bixbyite Sc2O3, gold hopping between interstitial positions, q = +1; HSE06; migration barrier (in all three dimensions) 1.16 eV
Pb9O4Br10 in P4/n, (110) surface, ending in half a plane of PbBr over Br, from the bulk band edges; HSE06; electron affinity 3.44 eV
chalcopyrite ZnGeP2, antimony replacing germanium (Sb_{Ge}); HSE06; transition level above valence band (+1/0) 1.60 eV; transition level below conduction band (+1/0) 0.29 eV; transition level above valence band (0/-1) 1.78 eV; transition level below conduction band (0/-1) 0.11 eV
LaPt2Si2 in P4/nmm, #129, (001)-oriented surface, terminated by Si over 2 Pt; r2SCAN; work function 4.70 eV
Mg4Ag3 in I4/mmm, #139, (101)-oriented surface, terminated by Ag over Ag and Ag; r2SCAN; work function 4.10 eV
Cu2MgSiTe3S in Cm, #8, sulfur monovacancy (V_{S}); r2SCAN+rVV10 with HSE06 band edges; unpaired electrons (charge 0) 0.00; unpaired electrons (charge -1) 1; unpaired electrons (charge -2) 0.00
CuIn2AsSe2 in I-4m2, #119, (101)-oriented surface, terminated by In over As; r2SCAN+rVV10; work function 3.55 eV
anorthite (CaAl2Si2O8) in P-1, #2, lithium replacing calcium (Li_{Ca}), site 2i at 0.19 0.08 0.08, in the growth that favours it most; r2SCAN with HSE06 band edges (remark: further charges may be stable); formation energy with Fermi level in mid gap 0.45 eV
10H-SiC in P3m1, #156, carbon monovacancy (V_{C}), site 1a at 0 0 0.48; HSE06; transition level above valence band (+2/+1) 1.69 eV; transition level below conduction band (+2/+1) 1.21 eV; transition level below conduction band (+1/0) 1.01 eV; transition level above valence band (0/-1) 2.83 eV; transition level below conduction band (0/-1) 0.07 eV; transition level above valence band (-1/-2) 2.85 eV
SrZn2Sb2 in P-3m1, #164, zinc self-interstitial (Zn_{i}); HSE06 (remark: further charges may be stable); transition level above valence band (+1/0) 0.24 eV; transition level below conduction band (+1/0) 0.13 eV
BaZr(BO3)2 in R-3c, #167, (0001)-oriented surface, terminated by half a plane of Ba over BO3, from the bulk band edges; HSE06; ionization energy 5.20 eV
yavapaiite-type BaGe(PO4)2 in C2/m, Tb on Ba's site, in the growth that favours it most; r2SCAN with HSE06 band edges; formation energy with Fermi level in mid gap 2.00 eV
tetragonal BiOCl, chlorine self-interstitial (Cl_{i}); r2SCAN+rVV10 with HSE06 band edges; emission width at 300 K (electron capture at charge 0) 0.59 eV
AlVMoO7 in Pnma, #62, (410)-oriented surface, terminated by O over O and 2 O, from the bulk band edges; r2SCAN; electron affinity 5.63 eV
orthorhombic perovskite SrHfO3 in Pnma, #62; r2SCAN; energy above hull 0.0 meV/atom; cohesive energy 6.99 eV/atom; density 7.64 g/cm³; formation energy with spin-orbit coupling -3.650 eV/atom; vs observed: density 7.6 g/cm³ (orthorhombic perovskite), formation enthalpy -426.26 kcal/mol (298 K)
La2InBi5 in Cmmm, #65, (110)-oriented surface, terminated by half a plane of InBi over Bi; r2SCAN+rVV10; work function 3.94 eV
BaMoO3(SeO3) in P2_1/c, #14, (011)-oriented surface, terminated by O over half a plane of O and O; r2SCAN; filled surface states above valence top 0.32 eV; tensile surface stress averaged over directions -0.1 N/m
Ge2P2S6 in Pc, #7, arsenic replacing sulfur (As_{S}), site 2a at 0.2 0.07 0.34; HSE06 (remark: further charges may be stable); transition level above valence band (+2/+1) 0.25 eV; transition level below conduction band (+2/+1) 2.64 eV; transition level above valence band (+1/-1) 0.94 eV; transition level below conduction band (+1/-1) 1.95 eV
wurtzite GaN in P63mc, P on N's site next to interstitial Li; HSE06; net spin moment (charge +1) 0 μB
KNaSmTaO5 in P4/nmm, #129, titanium replacing tantalum (Ti_{Ta}), in the growth that favours it most; r2SCAN with HSE06 band edges; formation energy with Fermi level in mid gap -0.27 eV
Ca2FeO3Cl in P4/nmm, (102) surface, ending in O over Fe, Ca, O and O; r2SCAN+U; outer atoms move out from slab middle (O) 0.01 Å
monoclinic ZrO2, gallium replacing zirconium next to lanthanum replacing zirconium (Ga_{Zr}–La_{Zr}); HSE06 (remark: the host may rearrange around Ga_Zr–La_Zr(+1); a lower state of Ga_Zr–La_Zr(+1) may be missing); net spin moment (charge +1) 1 μB
(BixCr1−x)2Te3 (x = 0.875) in R-3m, #166, randomly substituted solid solution; r2SCAN+rVV10; mean sizes of spin moments in atomic spheres (Cr) 3.24 μB
Sr6Bi3O2 in I4/mmm, (001) surface, ending in Sr over Bi; r2SCAN+rVV10; surface energy 0.42 J/m2